Within HSE06-D3(BJ) on r2SCAN+rVV10 geometries, one N2 molecule on free-standing monolayer 1H-MoS2 with a hole of one ring (three Mo and three S columns) (remark: r2SCAN+rVV10 missed its lab check on the few such cases measured; the empty sheet may be in a higher spin state; one such state, which may not be the lowest) is found to have an energy relative to the free gas when chemisorbed of -1.08 eV. Within rev-vdW-DF2 on r2SCAN+rVV10 geometries, one O2 molecule on free-standing graphene with a six-atom hole (one ring) whose 6 rim atoms each carry one H (remark: r2SCAN+rVV10 missed its lab check on the few such cases measured; the gas may also react with the sheet; partly strain, at r2SCAN+rVV10's lattice constant) is found to have a transition-state energy ETS for crossing the membrane, relative to the free gas of 0.91 eV and a translocation barrier measured from the physisorption minimum of 1.04 eV.